wurtzite-type AlN with strontium substituted on 25% and tin on 25% of the cation sites, fully relaxed, single Al24Sr12Sn12N48 SQS | r2SCAN meta-GGA (remark: the gap is narrow, which makes responses unsure) | static dielectric constant perpendicular to c at fixed strain 11.89 | static k value along c at fixed strain 13.93